Calculated properties

When SrMnZnSb (P4/nmm) is calculated with PBEsol+DMFT (remark: not the ground state), the largest persistent d-electron local moment in the paramagnet is 3.140 μ_B and the largest instantaneous d-shell magnetic moment is 3.376 μ_B.

We ran PBEsol+DMFT on Ba$_{3}$FeSn$_{2}$O$_{9}$ (P-3m1) (uniaxially strained by +1.6% along [11-20], zero transverse strain) and found that its largest persistent d-electron local moment in the paramagnet is 3.965 μ_B and its largest instantaneous d-shell magnetic moment is 4.098 μ_B.

When RhCo$_{6}$Pt (P-6m2) is calculated with PBEsol+DMFT, the largest persistent d-electron local moment in the paramagnet is 0.820 μ_B, the largest instantaneous d-shell magnetic moment is 1.648 μ_B and the quasiparticle mass enhancement 1/Z is 2.103.

When Ti2Co3Ni2Al3 (P4mm) (+1.5% uniaxial strain along [100]) is calculated with PBEsol+DMFT, the largest persistent d-electron local moment in the paramagnet is 0.361 μ_B, the largest instantaneous d-shell magnetic moment is 1.628 μ_B and the quasiparticle mass enhancement 1/Z is 1.403.

When MnSe (P-3m1) (+2% biaxial strain in the (0001) plane, other dimensions held) is calculated with PBEsol+DMFT, the largest persistent d-electron local moment in the paramagnet is 4.778 μ_B and the largest instantaneous d-shell magnetic moment is 4.800 μ_B.

We ran PBEsol+DMFT on Ni$_{3}$Sb$_{2}$ (Ibam) and found that its largest persistent d-electron local moment in the paramagnet is 0.046 μ_B, its largest instantaneous d-shell magnetic moment is 0.976 μ_B and its quasiparticle mass enhancement 1/Z is 1.287.

When V$_{2}$CAs$_{2}$ (R-3m) (+0.75% equibiaxial strain in (0001)) is calculated with PBEsol+DMFT, the largest persistent d-electron local moment in the paramagnet is 0.137 μ_B, the largest instantaneous d-shell magnetic moment is 1.779 μ_B and the quasiparticle mass enhancement 1/Z is 1.155.

We ran PBEsol+DMFT on TaMnIr$_{2}$ (Pmmm) (+1.5% biaxial strain in (001), no Poisson relaxation) (remark: not the ground state) and found that its largest persistent d-electron local moment in the paramagnet is 2.244 μ_B and its largest instantaneous d-shell magnetic moment is 2.819 μ_B.

We ran PBEsol+DMFT on RuCu$_{8}$ (I4/mmm) and found that its largest persistent d-electron local moment in the paramagnet is 0.419 μ_B, its largest instantaneous d-shell magnetic moment is 1.493 μ_B and its quasiparticle mass enhancement 1/Z is 1.213.

We ran PBEsol+DMFT on ZrNb$_{2}$WC$_{4}$ (R3m) and found that its largest persistent d-electron local moment in the paramagnet is 0.000 μ_B, its largest instantaneous d-shell magnetic moment is 1.652 μ_B and its quasiparticle mass enhancement 1/Z is 1.032.

We ran PBEsol+DMFT on Ba$_{3}$CaRh$_{2}$O$_{8}$ (P-3m1) and found that its largest persistent d-electron local moment in the paramagnet is 0.651 μ_B and its largest instantaneous d-shell magnetic moment is 1.377 μ_B.

We ran PBEsol+DMFT on VCu$_{2}$Ge (I4/mmm) and found that its largest persistent d-electron local moment in the paramagnet is 1.114 μ_B, its largest instantaneous d-shell magnetic moment is 2.203 μ_B and its quasiparticle mass enhancement 1/Z is 1.952.